DFT results

Calculations on wet cleavage of the Si-O bond of Si(CH₂CH₂CF₃)(OH)₂-OSiH₃ by water, no added acid or base (cluster model of a low-k film or silane monolayer) (associative pathway in pure water, 3 extra explicit H2O) with ωB97M-V/SMD//B3LYP-D4 (remark: this method missed its lab check) yield a relative Gibbs energy of the pre-reactive complex (25 °C, separated reactants as zero) of 11.0 kJ/mol, a ΔGIM relative to the sum of the isolated reactants (adduct intermediate, T = 25 °C) of 103.9 kJ/mol and a ΔGPC relative to isolated reactants (T = 25 °C) of 27.8 kJ/mol.